CuCdSn2O6 (R3) / hybrid DFT (HSE06) / calculated band gap 0.0 eV
IrPtGeSi (100) surface (Pmn21), film thickness 5.4 Å / optB88-vdW / calculated band gap 0.0 eV
D1a WNi4 (110) surface, film thickness 4.0 Å / DFT (PBEsol) / calculated band gap 0.0 eV
Al4B4As5PSb2 (P1) / DFT (PBEsol) / calculated band gap 0.0 eV